First-principles data

Calculations on SnSiO4 [P2] with PBEsol yield a m_e* of 0.49 mₑ.
With PBE+D3, we obtain for monoclinic HgCdCl4 [C2/m, #12] a m_e* of 0.41 mₑ.
With LDA, we obtain for a 2D sheet of rhombohedral WSSe [R3m, #160] (2 monolayers) a m_e* of 0.61 mₑ.
With PBEsol, we obtain for rhombohedral Ga3ScO6 [R3, #146] a m_e* of 0.31 mₑ.
With LDA, we obtain for rhombohedral MoSTe [R3m, #160] a m_e* of 0.62 mₑ.
With LDA, we obtain for orthorhombic AlSc2N3 [Cmc2_1, #36] a m_e* of 0.48 mₑ.
Calculations on rhombohedral AlInO3 [R3c, #161] with PBEsol+D3 yield a m_e* of 0.28 mₑ.
Calculations on rhombohedral GeSb2SeTe3 [R3m, #160] with LDA (remark: doubtful: the gap is so narrow that the bands may be inverted) yield a m_e* of 0.12 mₑ.
With PBEsol, we obtain for CaCo2S4 [Fd-3m] a m_e* of 0.58 mₑ.
Calculations on trigonal ZnI2O6 [P3, #143] with PBE+D3(BJ) yield a m_e* of 0.81 mₑ.
Calculations on a 2D sheet of In8Se5S3 with PBE yield a m_e* of 0.20 mₑ.
With PBEsol+D3, we obtain for monoclinic Zn2HgCdS4 [Pm, #6] a m_e* of 0.10 mₑ.
With rev-vdW-DF2, we obtain for a 2D sheet of 2H-tungsten disulfide [P6_3/mmc, #194] (2 monolayers) a m_e* of 0.61 mₑ.
Calculations on tetragonal SnZr2SiO8 [I-4m2, #119] with PBE yield a m_e* of 0.71 mₑ.
Calculations on trigonal AlIn2PAs2 [P3m1, #156] with PBE yield a m_e* of 0.03 mₑ.
With r2SCAN, we obtain for cubic Pb3SnCs4Br12 [Im-3m, #229] a m_e* of 0.21 mₑ.
With PBE, we obtain for monoclinic Hg2As3I [C2/c, #15] a m_e* of 0.14 mₑ.
Calculations on trigonal ScGe2SbS5 [P3m1, #156] with r2SCAN (remark: doubtful) yield a m_e* of 0.84 mₑ.
Calculations on Sn3SiO8 [P2] with PBE+D3 yield a m_e* of 0.20 mₑ.
With r2SCAN, we obtain for orthorhombic GaInS2 [Pmn2_1, #31] a m_e* of 0.50 mₑ.
Calculations on Al2In2AsSb3 [Amm2] with r2SCAN (remark: doubtful: the gap is so narrow that the bands may be inverted) yield a m_e* of 0.05 mₑ.
With PBEsol, we obtain for CsPbBr2Cl [P4/mmm] a m_e* of 0.19 mₑ.
With PBE, we obtain for InAl3O6 [R3] a m_e* of 0.35 mₑ.
With GFN1-xTB (tight binding), we obtain for monoclinic SnSi5Ge6 [Cm, #8] (remark: doubtful) a m_e* of 0.31 mₑ.
With GLLB-SC, we obtain for a sheet of WMoS2Se2 [Cm] (1 layer) a m_e* of 0.41 mₑ.
With PBEsol, we obtain for tetragonal GaAlIn2Sb4 [I-4, #82] (remark: doubtful: the gap is so narrow that the bands may be inverted) a m_e* of 0.02 mₑ.
With PBEsol, we obtain for rhombohedral NbTaLiKO6 [R3, #146] a m_e* of 1.17 mₑ.
Calculations on tetragonal LiNaI6O16 [P-4, #81] with r2SCAN (remark: doubtful) yield a m_e* of 1.29 mₑ.
With PBE, we obtain for orthorhombic Al2Sc3N5 [Immm, #71] a m_e* of 0.33 mₑ.
With LDA, we obtain for monoclinic Ge2COS [Cc, #9] a m_e* of 0.35 mₑ.
With PBEsol, we obtain for cubic AgCs3Cl4 [Pm-3m, #221] a m_e* of 0.42 mₑ.
With PBE, we obtain for PbCsI2Br perovskite [P4/mmm, #123] a m_e* of 0.18 mₑ.